HSE06 with spin-orbit coupling predicts that Na8Pd4TeS7 (P1, No. 1) has a linear coefficient of the conduction edge's spin splitting in HSE06 of 0.05 eV Å, an overall share of the conduction edge's spins on one axis in HSE06 of 88 %, an excess of the least direct gap over the band gap with spin-orbit coupling in HSE06 of 0.43 eV, an overall share of the valence edge's spins on one axis in HSE06 of 70 %, a valley splitting of the valence edge in HSE06 of 0.000 meV and a share of Rashba's pattern in the conduction edge's spins in HSE06 of 39 %.

HSE06 with spin-orbit coupling gives CsPbF3 (R3c) a linear coefficient of the conduction edge's spin splitting in HSE06 of 1.57 eV Å, an overall share of the conduction edge's spins on one axis in HSE06 of 50 %, an excess of the least direct gap over the band gap with spin-orbit coupling in HSE06 of 0.02 eV, an overall share of the valence edge's spins on one axis in HSE06 of 50 %, a valley splitting of the valence edge in HSE06 of 0.000 meV and a share of Rashba's pattern in the conduction edge's spins in HSE06 of 100 %.

HSE06 with spin-orbit coupling predicts that TlBiO2 (R3m) has a linear coefficient of the conduction edge's spin splitting in HSE06 of 1.43 eV Å, an overall share of the conduction edge's spins on one axis in HSE06 of 48 %, an excess of the least direct gap over the band gap with spin-orbit coupling in HSE06 of 0.00 eV, an overall share of the valence edge's spins on one axis in HSE06 of 48 %, a valley splitting of the valence edge in HSE06 of 0.000 meV and a share of Rashba's pattern in the conduction edge's spins in HSE06 of 51 %.

HSE06 with spin-orbit coupling predicts that TlBa2BiAsF5 (P3m1, No. 156) has a linear coefficient of the conduction edge's spin splitting in HSE06 of 2.51 eV Å, an overall share of the conduction edge's spins on one axis in HSE06 of 50 %, an excess of the least direct gap over the band gap with spin-orbit coupling in HSE06 of 0.00 eV, an overall share of the valence edge's spins on one axis in HSE06 of 50 %, a valley splitting of the valence edge in HSE06 of 0.000 meV and a share of Rashba's pattern in the conduction edge's spins in HSE06 of 100 %.

HSE06 with spin-orbit coupling gives Bi2PTe3IBr2 (P31m, No. 157) a linear coefficient of the conduction edge's spin splitting in HSE06 of 2.10 eV Å, an overall share of the conduction edge's spins on one axis in HSE06 of 50 %, an excess of the least direct gap over the band gap with spin-orbit coupling in HSE06 of 0.02 eV, an overall share of the valence edge's spins on one axis in HSE06 of 50 %, a valley splitting of the valence edge in HSE06 of 0.000 meV and a share of Rashba's pattern in the conduction edge's spins in HSE06 of 100 %.